When a rearranged form of hydroxylated hexagonal La2O3(0001), with OH, after replacing 10.0 OH per nm² by Cl (1.20 nm² cell) is calculated with r²SCAN+rVV10 (remark: a rebuilt layer, which a real surface needn't reach), the mean Bader charge before the modification (lifted surface La bonded to 4 Cl of the added atoms) is 2.14 e, the mean Bader charge after the modification (lifted surface La bonded to 4 Cl of the added atoms) is 2.11 e, the mean length of the intact back bonds to O before the modification (lifted surface La bonded to 4 Cl of the added atoms) is 2.552 Å and the mean length of the intact back bonds to O after the modification (lifted surface La bonded to 4 Cl of the added atoms) is 2.281 Å.
When the clean Cu(111) surface after uptake of 27.3 O atoms/nm² (0.66 nm² slab cell) is calculated with r²SCAN+rVV10 (remark: a rebuilt layer, which a real surface needn't reach), the mean Bader charge before the modification (surface Cu bonded to 1 O of the added atoms) is 0.00 e, the mean Bader charge after the modification (surface Cu bonded to 1 O of the added atoms) is 0.21 e, the mean length of the intact back bonds to Cu before the modification (surface Cu bonded to 1 O of the added atoms) is 2.516 Å and the mean length of the intact back bonds to Cu after the modification (surface Cu bonded to 1 O of the added atoms) is 2.541 Å.